ZrS [P63/mmc] by r2SCAN => energy of formation -1.77 eV per atom
YLuTa2N4 [P-6m2], 2:2 superlattice by MACE-MPA-0 (machine-learned potential) => energy of formation -1.58 eV per atom
Ta2Zr2In2AlGa [P4mm], 1 + 1 superlattice by r2SCAN => energy of formation -0.25 eV per atom
AcHClI [R3m] by PET-MAD-S 1.6+D3(BJ) (machine-learned potential) => energy of formation -1.86 eV per atom
ZrCuGeP [P4/nmm] by r2SCAN => energy of formation -0.76 eV per atom
BaCa2Zn2CdIn [R3m], 1:1 superlattice by rev-vdW-DF2 (remark: doubtful: it includes the strain energy of another functional's geometry) => energy of formation -0.30 eV per atom
PtAg5 [P4/mmm] by PET-MAD-S 1.6 (machine-learned potential) => energy of formation 0.00 eV per atom
ordered Zr0.5Ti0.5PtSi2 [Amm2], 1:1 superlattice by LDA (remark: doubtful: it includes the strain energy of another functional's geometry) => energy of formation -0.78 eV per atom
ordered K0.5Na0.5CdSb [P-3m1] by WC (remark: doubtful: it includes the strain energy of another functional's geometry) => energy of formation -0.34 eV per atom
WFeCo4 [F-43m] by PET-OMat-S (machine-learned potential) => energy of formation 0.08 eV per atom
Cu10InPb [Pmmm] by MACE-MPA-0 (machine-learned potential) => energy of formation 0.10 eV per atom
SrPt2Ge [R-3m] by PBEsol => energy of formation -0.69 eV per atom
ordered Ti2Al0.5Ga0.5O [P-6m2], 1:1 superlattice by LDA (remark: doubtful: it includes the strain energy of another functional's geometry) => energy of formation -1.73 eV per atom
ordered Sr0.5Ca0.5AgAs0.5P0.5 [P-3m1], 2:2 superlattice by r2SCAN => energy of formation -0.88 eV per atom
Au2ZnGeTe4 [I-4] by WC (remark: doubtful: it includes the strain energy of another functional's geometry) => energy of formation 0.04 eV per atom
TiSiO4 [I41md] by RPA@r2SCAN => energy of formation -2.97 eV per atom